the gas-phase reaction Ga(OEt)3 + H2O → Ga(OH)(OEt)2 + EtOH was studied in transition-state theory on r2SCAN-D4//PBE0-D3(BJ) (remark: not checked against measurements; the saddle lies below the separated products; the reactants first form a complex; the barrier from the reactants' complex may be much higher; at the collision or kT/h limit), where its log10 of the pseudo-first-order rate constant in s⁻¹ at 100 Pa of co-reactant and 200 °C equals 7.0.
Within transition-state theory on optB88-vdW//r2SCAN+rVV10, tricarbonyl(trimethylenemethane)ruthenium adsorbed on a-Si3N4 surface bearing 4.3 NH2 groups and 4.3 NH groups per nm² (10 Pa gas pressure, 1.16 nm² cell) (remark: not checked against measurements; one patch of a glass that a learned potential made; the slab has a lower form) is found to have a log₁₀ of the equilibrium fractional surface coverage of the undissociated molecule at 250 °C, reactions excluded of -6.5.
H2O on substrate-free graphene (undissociated, 0.77 molecules/nm²) was studied in RPBE-D3//r2SCAN+rVV10, where its adsorption energy, negative when adsorption is favourable equals -0.13 eV.
Within ωB97X-D3(BJ), the exchange reaction MoO2I2(g) + Zn(C2H5)2(g) → MoO2(C2H5)I(g) + Zn(C2H5)I(g) is found to have a r_Mo–C (new bond in product 1) of 2.09 angstrom, a Mo–C Mayer bond order in the first product (new bond) of 1.03, a charge on Mo in the first product from Hirshfeld population analysis of 0.81 e, an interatomic distance R(Zn-I) of the newly created bond in the second product of 2.42 angstrom, a Mayer bond order (MBO) of the newly formed Zn–I bond in the second product of 1.10 and a Hirshfeld (stockholder) charge on the second product's Zn atom of 0.45 e.
C2H2 adsorbed on Ir(111), with a quarter layer of O in fcc hollows (2×2) (coverage 0.98 per nm², intact) was studied in r2SCAN+rVV10 (remark: a bond of the surface opens), where its change in work function on adsorption (ΔΦ) equals -0.56 eV.
An H atom (nearest O at 1.005 and 2.96 Å; its O has Ga at 1.89 Å (which has 4 O), Ga at 2.05 Å (5 O)) at interstitial H (charge 0; as a hydroxyl; nearest metals Ga at 2.1 Å, Ga at 2.4 Å, Ga at 2.6 Å, Ga at 2.9 Å and Ga at 3.4 Å) in amorphous Ga2O3 was studied in HSE06 on r2SCAN geometries (remark: not checked against measurements; a learned potential made the glass; this form is never the stable one in HSE06), where its A_iso(¹H) equals -10.9 MHz, its weakest principal hyperfine coupling to the hydrogen-1 nucleus equals -40.4 MHz, its principal value of A(¹H) with the second-largest magnitude equals -41.1 MHz and its ¹H HFCC (largest-magnitude principal component) equals 48.7 MHz.
Within scalar-relativistic r2SCAN, the Ru + Xe system (two neutral atoms in free space) (zero of energy at infinitely separated atoms, lowest electronic state obtained) (remark: not checked against measurements) is found to have a potential energy of interaction with the atoms 2.4 Å apart of 0.804 eV, a potential energy of interaction with the atoms 2.6 Å apart of 0.385 eV, a potential energy of interaction with the atoms 2.8 Å apart of 0.125 eV, a potential energy of interaction with the atoms 3 Å apart of 0.017 eV and a potential energy of interaction with the atoms 3.25 Å apart of -0.029 eV.
oxygen interstitial in an amorphous Al2O3 capacitor stack with W(110) electrodes (1.5 angstrom from the electrode's outer atomic plane at interface no. 2, 8.8×10¹³ per square centimetre) was studied in r²SCAN (remark: one site in one model), where its closest-neighbor bond length of the O atom, to Al equals 1.81 angstrom.